Ca₂Cu (space group Pnma) (r²SCAN geometry, b < a < c setting) was studied in r²SCAN + Boltzmann transport with a constant mean free path (remark: not checked against measurements; without dispersion, so weakly bound layers or chains may lie too far apart), where its transverse orbital magnetoresistance Δρ/ρ (averaged over three axes, with field times mean free path at 100 T nm) equals 4.7 %, its transverse orbital magnetoresistance Δρ/ρ (averaged over three axes, with field times mean free path at 1000 T nm) equals 96 %, its longitudinal orbital magnetoresistance Δρ/ρ (averaged over three axes, with field times mean free path at 100 T nm) equals 1.9 % and its longitudinal orbital magnetoresistance Δρ/ρ (averaged over three axes, with field times mean free path at 1000 T nm) equals 33 %.